ordered LuTe<sub>0.5</sub>S<sub>0.5</sub> in R3m, #160 by r2SCAN → density of states N(E) averaged over approximately E<sub>F</sub> ± 0.2 eV 0.150 states/eV per atom, Voigt–Reuss–Hill shear modulus 53.10 GPa, Young's modulus E in the Hill approximation 132.2 GPa, ΔE (vs. R-3m phase) -32.67 meV/atom, VRH Poisson's ratio 0.245, longitudinal wave velocity of the polycrystalline aggregate 4.135 km s⁻¹
GaInCu<sub>4</sub>Fe<sub>2</sub> in P4/mmm, #123 by MGGAC → density of states N(E) averaged over approximately E<sub>F</sub> ± 0.2 eV 0.562 states/eV per atom, spin polarization near the Fermi level -49.09 %, maximum atom-resolved spin moment 2.903 μ_B
ReSnS<sub>4</sub> in C2/m, #12, P = 4 GPa by optB86b-vdW → density of states N(E) averaged over approximately E<sub>F</sub> ± 0.2 eV 0.617 states/eV per atom, maximum atom-resolved spin moment 0.000 μ_B
Ga<sub>3</sub>LiCa in I-4m2, #119 by OFR2 → density of states N(E) averaged over approximately E<sub>F</sub> ± 0.2 eV 0.345 states/eV per atom
metallic rhodium by PBEsol → density of states N(E) averaged over approximately E<sub>F</sub> ± 0.2 eV 1.275 states/eV per atom, avg. Fermi velocity v<sub>F</sub> 6.195 10⁵ m/s
InGeP in R3m, #160 by r2SCAN → density of states N(E) averaged over approximately E<sub>F</sub> ± 0.2 eV 0.287 states/eV per atom, avg. Fermi velocity v<sub>F</sub> 8.161 10⁵ m/s, ΔE (vs. P63mc phase) -1.30 meV/atom
A15 RuCr<sub>3</sub> in Pm-3n, #223 by HSE06 → density of states N(E) averaged over approximately E<sub>F</sub> ± 0.2 eV 1.030 states/eV per atom, Voigt–Reuss–Hill shear modulus 110.8 GPa, Young's modulus E in the Hill approximation 295.0 GPa, stiffness matrix element C11 492.9 GPa, stiffness matrix element C12 192.2 GPa, stiffness matrix element C44 90.11 GPa
WTaN<sub>2</sub> in P-6m2, #187, ε<sub>biax</sub> = -1.2% in the (0001) plane by r2SCAN → density of states N(E) averaged over approximately E<sub>F</sub> ± 0.2 eV 0.390 states/eV per atom, avg. Fermi velocity v<sub>F</sub> 5.732 10⁵ m/s, energy relative to the unstrained structure 6.948 meV/atom, mean biaxial stress (tension positive) -9.214 GPa
Pt<sub>5</sub>Ir in C2/m, #12, P = 16 GPa by LDA → density of states N(E) averaged over approximately E<sub>F</sub> ± 0.2 eV 1.491 states/eV per atom
NiCoCl<sub>6</sub> in P-31m, #162, +1% uniaxial deformation along [0001] by r2SCAN+rVV10 (remark: doubtful: the average over energy may be far from the value at the Fermi level itself, and can even change the other way) → density of states N(E) averaged over approximately E<sub>F</sub> ± 0.2 eV 0.468 states/eV per atom
antiperovskite AlLu<sub>3</sub>C in Pm-3m, #221, in the unit cell of Lu<sub>3</sub>TlC by PBEsol → density of states N(E) averaged over approximately E<sub>F</sub> ± 0.2 eV 0.209 states/eV per atom
ordered Zr<sub>0.25</sub>Ti<sub>0.75</sub>N in Pm-3m, #221 by PBEsol → density of states N(E) averaged over approximately E<sub>F</sub> ± 0.2 eV 0.428 states/eV per atom
In5P2Sb3 in Immm by PBEsol → density of states N(E) averaged over approximately E<sub>F</sub> ± 0.2 eV 0.515 states/eV per atom
AlSb<sub>2</sub>GaN<sub>4</sub> in I-4, #82 by r2SCAN → density of states N(E) averaged over approximately E<sub>F</sub> ± 0.2 eV 0.266 states/eV per atom
NiTiB in P-3m1, #164, in the unit cell of TiAuB by GAM → density of states N(E) averaged over approximately E<sub>F</sub> ± 0.2 eV 0.702 states/eV per atom
InZn<sub>4</sub>Cu<sub>5</sub> in P4/mmm, #123, -0.8% uniaxial deformation along [110] by LDA → density of states N(E) averaged over approximately E<sub>F</sub> ± 0.2 eV 0.222 states/eV per atom